First-principles data

r2SCAN+rVV10 run on free-standing (011) slab of polar orthorhombic (Pca21) ZrO2 with 8 cation layers, unpassivated film, in-plane lattice biaxially strained by -3%, c is the polar axis, surface names follow its pre-relaxation polarization (remark: not checked against measurements; the film left that phase as it relaxed, and what it became depends on the search; the k-mesh can miss a band edge) finished: ionization energy (IE) of the surface toward which the polarization points = 5.95 eV, ionization energy of the negative polar surface = 5.93 eV, electron affinity of the positive polar surface = 2.06 eV, electron affinity χ of the negatively poled surface = 2.05 eV, calculated band gap (counting any surface states) = 3.9 eV
r2SCAN with HSE06 band edges run on AlAs (aluminium arsenide), Pd at the Al position (PdAl) (remark: a charge may not be stable) finished: lowest stable defect charge state = -2 e